First-principles data

formula & symmetry & system & theory & remark & result \\
\hline
tetragonal Al$_2$Ga$_2$Ca & P4/nmm, no. 129 & - & r2SCAN & - & ΔH$_f$ -0.37 eV per atom \\
La2Cu2GeSn & P-6m2 & (11-20) surface, 8.8 Å film & PBEsol & doubtful & electronic DOS in a window of about ±0.2 eV centered on the Fermi energy 0.512 states/eV per atom \\
hexagonal SnCu$_3$ & P6$_3$/mmc, no. 194 & substitutional antimony on the copper site (Sb$_{\mathrm{Cu}}$), 1/18 substitution & LDA & doubtful: it includes the strain energy of another functional's geometry & substitution energy 2.20 eV \\
In8N4P2SbAs & Cm & - & SOGGA11 & doubtful: it includes the strain energy of another functional's geometry & ΔH$_f$ 0.29 eV per atom \\
orthorhombic AuCu$_2$La & Cmcm, no. 63 & - & r2SCAN & - & isotropic aggregate V$_S$ 1.643 km/s; Debye temperature from elastic constants 202.1 K \\
rhombohedral ZrBaP$_2$ & R$\bar{3}$m, no. 166 & - & HSE06 & doubtful: the average over energy may be far from the value at the Fermi level itself, and can even change the other way & electronic DOS in a window of about ±0.4 eV centered on the Fermi energy 0.107 states/eV per atom \\
(100)-oriented tetragonal PtFe$_8$ surface & I4/mmm, no. 139 & 4.3 Å thick & HSE06 & - & electronic DOS in a window of about ±0.2 eV centered on the Fermi energy 0.345 states/eV per atom; spin polarization P close to the Fermi level -5.68 %; largest local magnetic moment (spin contribution) 3.279 μB \\
Sn2S3Se & P-1 & sheet, 2 layers & PBEsol+D3(BJ) & - & IP 6.47 eV \\
monoclinic GaNa$_2$F$_5$ & C2/m, no. 12 & - & PBEsol & doubtful: it relaxed to a cell whose proportions differ from the given one's by over 8% & calculated band gap E$_g$ 5.39 eV \\
(110)-oriented tetragonal Rh$_2$YCa surface & P4/mmm, no. 123 & 4.8 Å thick & r2SCAN & - & average distance from each atom to its closest neighbor 2.730 Å; z$_{max}$ − z$_{min}$ of the slab's atomic positions 2.768 Å; smallest interatomic separation 2.673 Å \\
tetragonal AgCuMgI$_4$ & I$\bar{4}$, no. 82 & - & HSE06 & - & bulk modulus B 14 GPa \\
Sn5STe4 & R-3m & (11-20) surface, 4.4 Å film & LDA & doubtful: it includes the strain energy of another functional's geometry & surface energy γ 0.31 J/m² \\
Cd4SnS3Te2 & R3m & (11-20) surface, 4.1 Å film & PBEsol & - & calculated lowest direct bandgap 1.981 eV \\
(100)-oriented orthorhombic HgSe surface & Pmmn, no. 59 & 4.3 Å thick & LDA & doubtful: it includes the strain energy of another functional's geometry & surface energy γ 0.25 J/m² \\
(001)-oriented monoclinic Ti$_2$ScKO$_6$ surface & C2/c, no. 15 & 5.9 Å thick & WC & - & IP 5.58 eV \\
Pd2P & Cmc21 & Te substituting for P (9-fold site), 12.5% Te & r2SCAN & - & electronic DOS in a window of about ±0.4 eV centered on the Fermi energy 0.363 states/eV per atom \\
CdZnS2 & Cm & (010) surface, 5.9 Å film & r2SCAN & - & surface energy γ 0.52 J/m² \\
rhombohedral W$_3$Ta$_5$ & R32, no. 155 & - & revTPSS & doubtful: it includes the strain energy of another functional's geometry & ΔE$_{mix}$ vs. Pm$\bar{3}$n W and Pm$\bar{3}$n Ta 25.24 meV atom⁻¹ \\
cubic PdRuYLa & F$\bar{4}$3m, no. 216 & substitutional cobalt on the ruthenium site (Co$_{\mathrm{Ru}}$), 1/8 substitution & PBEsol & - & electronic DOS in a window of about ±0.4 eV centered on the Fermi energy 0.541 states/eV per atom \\
GaS2 & P-1 & sheet, 2 layers & rSCAN & - & EA 3.86 eV \\
monoclinic ZrHf$_3$S$_6$Se$_2$ & Pm, no. 6 & neutral interstitial sulfur (S$_{\mathrm{i}}$), 24-atom supercell, elemental reference states & HSE06+D3(BJ) & doubtful: it includes the strain energy of another functional's geometry & energy of formation 0.83 eV \\
(010)-oriented monoclinic Zr$_5$CaN$_6$ surface & C2/m, no. 12 & 14.6 Å thick & HISS & doubtful: it includes the strain energy of another functional's geometry & surface energy γ 3.42 J/m² \\
(11$\bar{2}$0)-oriented rocksaline MoMgN$_2$ surface & - & 4.3 Å thick & MS1 & doubtful: the gap is so narrow that the bands may be crossed or inverted & calculated lowest direct bandgap 0.060 eV \\
(11$\bar{2}$0)-oriented rhombohedral Cu$_3$NiCo surface & R3m, no. 160 & 5.0 Å thick & PBEsol & - & calculated band gap E$_g$ 0.00 eV \\
hexagonal Zr$_{11}$Y & P6/mmm, no. 191 & substitutional hafnium on the yttrium site (Hf$_{\mathrm{Y}}$), 1/4 substitution & r2SCAN & - & substitution energy 0.03 eV \\
rhombohedral PdK$_4$As$_2$ & R$\bar{3}$m, no. 166 & - & v2-sregTM & - & electronic DOS in a window of about ±0.2 eV centered on the Fermi energy 0.842 states/eV per atom \\
Li2S & P63/mmc & (11-20) surface, 7.8 Å film & PBEsol & - & EA 1.77 eV \\
(101)-oriented tetragonal Ti$_2$Sm$_2$O$_5$S$_2$ surface & I4/mmm, no. 139 & 3.7 Å thick & PBEsol & - & electronic DOS in a window of about ±0.2 eV centered on the Fermi energy 1.322 states/eV per atom; spin polarization P close to the Fermi level 100 %; largest local magnetic moment (spin contribution) 5.075 μB \\
orthorhombic Sn$_3$PbCd$_4$S$_8$ & Pmm2, no. 25 & - & r2SCAN & - & average distance from Cd to its 6 nearest neighbors 2.765 Å \\
orthorhombic TiGeTe$_4$ & Cmc2$_1$, no. 36 & 2D form, 1 monolayer & SevenNet-0+D3(BJ) (machine-learned potential) & - & cleaving energy 0.49 J/m² \\
tetragonal Pd$_5$LaCaAs$_2$ & P4/mmm, no. 123 & neutral vacant calcium site (Va$_{\mathrm{Ca}}$), 36 atoms/cell & HSE06 & - & electronic DOS in a window of about ±0.4 eV centered on the Fermi energy 0.299 states/eV per atom \\
monoclinic Bi$_7$SbS$_{12}$ & Pm, no. 6 & - & PBEsol+D3(BJ) & - & conduction-band effective mass 0.37 m₀ \\